1. CsPt3In4Ga (P6/mmm): HSE calculated bandgap 0.00 eV
2. CaTi2O5 (#62): HSE calculated bandgap 4.48 eV
3. CsPb10ScHfO24 (#8): r²SCAN+rVV10 calculated bandgap 1.05 eV
4. Hg(NH2)Cl (Pmma): G0W0 with spin-orbit coupling calculated bandgap 4.74 eV
5. Ra3Si2Te2 (P2/c): r²SCANh calculated bandgap 1.84 eV
6. Ba3Si4Te (I4/mcm): HSE calculated bandgap 1.28 eV
7. TiPd4Zn3 (#229): r²SCAN calculated bandgap 0.00 eV
8. SmMgSb (#139): r²SCAN (remark: 4f levels left out) calculated bandgap 0.00 eV
9. Pt2OS (#115): HSEsol calculated bandgap 1.30 eV
10. KMoN2 (#15): HSE calculated bandgap 0.56 eV
11. Cd7(SH)S6Cl (#11): HSE06+D3 calculated bandgap 2.42 eV
12. LiGeBO4 (I-4): HSE calculated bandgap 6.79 eV
13. TaVO4 (#18): r²SCAN+rVV10 calculated bandgap 0.26 eV
14. D022 Pd3In: r²SCAN+rVV10 calculated bandgap 0.00 eV
15. LiReO4 (P-1): HSE calculated bandgap 5.47 eV
16. olivine-type LiScSiO4: DD-r²SCANH calculated bandgap 8.38 eV
17. NaAlTe2 (#146): G0W0 with spin-orbit coupling calculated bandgap 3.54 eV
18. Tc3C2 (P-6m2): r²SCAN calculated bandgap 0.00 eV
19. Cs2Ni2C6O15 (#163): r²SCAN+U calculated bandgap 3.95 eV
20. InSb2Se (#2): HSE calculated bandgap 0.90 eV
21. TiO(CO3) (P212121): HSE calculated bandgap 4.36 eV
22. ZnBeSiO4 (#82): HSE calculated bandgap 6.03 eV
23. YMg16Si7O31F (#160): r²SCAN0 calculated bandgap 8.04 eV
24. Ru2HfGa (#166): r²SCAN calculated bandgap 0.00 eV
25. Ca11ZrC24 (C2/m): r²SCANh calculated bandgap 0.90 eV
26. LaYZr2S6 (#11): HSE calculated bandgap 0.00 eV
27. CaCu2O4 (P4/mnc): HSE calculated bandgap 2.84 eV
28. LiSbSe2 (#227): DD-r²SCANH with spin-orbit coupling calculated bandgap 1.58 eV
29. Ba3O(TeO3)2 (#2): r²SCAN calculated bandgap 2.82 eV
30. In12Sn5Te12 (I-43m): HSE calculated bandgap 1.16 eV
31. Mg13GeTe7Se7 (#146), start: r²SCAN: GW (G0W0 from r²SCAN) calculated bandgap 2.45 eV
32. Sr7Mn6O18(O2) (#38): HSE calculated bandgap 2.85 eV